DFT results

When Mn at the Hf position in monoclinic hafnium dioxide (P2<sub>1</sub>/c) (spin-polarized, total moment 4 μB at charge state +1 and 3 μB at charge state 0) is calculated with HISS (remark: the spin is unsure; the host also self-traps holes; such barriers missed their lab check, and real ones can be far lower), the classical barrier for hole capture at charge state 0 (configuration-coordinate diagram) is 0.01 eV and the nonradiative hole capture barrier in the Marcus approximation, charge state 0 before capture is 0.02 eV.